Simulation summary

## rhombohedral Sn₄As₃ in R3̄m
PBEsol results
remark: doubtful
density of states within about 0.2 eV of the Fermi level: 0.351 states/eV per atom

## rhombohedral B₂CTe in R3m
optB86b-vdW results
remark: doubtful: it includes the strain energy of another functional's geometry
formation energy: 0.7 eV per atom

## monoclinic ZnHg₃Se₂S₂ in Pm
PET-MAD-S 1.6 (machine-learned potential) results
shear modulus (Hill average): 16.07 GPa
Young's modulus (Hill average): 43.82 GPa
highest zone-centre vibration of the computed cell: 276.2 cm⁻¹
Poisson's ratio (Hill average): 0.363
longitudinal speed of sound in a polycrystal: 3.248 km/s
transverse speed of sound in a polycrystal: 1.507 km/s

## monoclinic Ge₉SnSi₂ in Cm
PET-OMAD-S (machine-learned potential) results
formation energy: 0.0 eV per atom

## hexagonal SnNaP in P6₃mc, (112̄0)-oriented surface, film 5.9 angstroms in thickness
r2SCAN results
electron affinity: 3.2 eV

## trigonal In₂NAs in P3m1, (112̄0)-oriented surface, film 5.8 angstroms in thickness
PBE+D4 results
electron affinity: 4.5 eV

## cristobalite-type GeO₂ in P4₁2₁2, (0 0 1)-oriented surface, film 7.2 angstroms in thickness
PBE0@PBE results
calculated band gap: 4.8 eV
experimental value: bulk GeO2 (rutile, P42/mnm): band gap = 4.68 eV

## orthorhombic AlB₂N₂P in Imm2, (1 0 0)-oriented surface, film 4.0 angstroms in thickness
r2SCAN results
remark: doubtful: it includes the strain energy of another functional's geometry
surface energy: 1.1 J/m²

## monoclinic Th₃B₂C₃ in P2/m
PBEsol results
volume: 15 Å³ per atom

## CaF2-type CoSi₂, (1 1 0)-oriented surface, film 9.4 angstroms in thickness
PBE results
density of states within about 0.2 eV of the Fermi level: 0.562 states/eV per atom

## bcc Fe in Im-3m, Ti substituting for Fe, 1 in 32
PBEsol results
remark: doubtful
density of states within about 0.4 eV of the Fermi level: 0.892 states/eV per atom
spin polarisation near the Fermi level: 30.82 %
net spin moment of the cell: 64.24 μB
largest spin moment on one atom: 2.240 μB

## cubic Rh₃YC in Pm3̄m, neutral vacant C site, cell size N_atoms = 40
r2SCAN results
remark: doubtful: the moment doesn't fit the electron count, so bands are partly filled on this k-mesh
net spin moment of the cell: 1.071 μB
largest spin moment on one atom: 0.064 μB